First-principles data

Crystal	System	Method	Remark	Result
hydroxylated m-HfO2(-111) (2.3 terminal OH/nm², 2.3 bridging OH/nm²)	reaction Hf(NMe2)4 → Hf(NMe2)3* + NMe2* (Hf(NMe2)4 = tetrakis(dimethylamido)hafnium) at a full inhibitor layer of aniline (bound by aniline + OH* → C6H6N* + H2O; 4.6 per nm²), 10 Pa gas pressure, 1.31 nm² cell	transition-state theory on HSE06-D3(BJ)//r2SCAN+rVV10	not checked against measurements; from a constrained structure, not a true saddle; the inhibitors move aside, over an unknown barrier; with estimated vibrations	log10 of the rate constant from the adsorbed state in s⁻¹ at 250 °C -113.2
bare W(110)	reaction C3H9Si* → CH3* + C2H6Si* at a full inhibitor layer of chlorotrimethylsilane (bound by SiMe3Cl → SiC3H9* + Cl*; 2.0 per nm²), 1.48 nm² cell	transition-state theory on r2SCAN+rVV10	this method missed its lab check on layers' densities and losses; with estimated vibrations	activation energy of the forward reaction from the local Arrhenius slope at 250 °C 0.70 eV; forward log10 A (A in s⁻¹, 250 °C) 13.2; log10 of the forward rate coefficient in s⁻¹ at 250 °C 6.5; log10 of the forward rate per site in s⁻¹ at 250 °C, ignoring the reverse reaction 6.5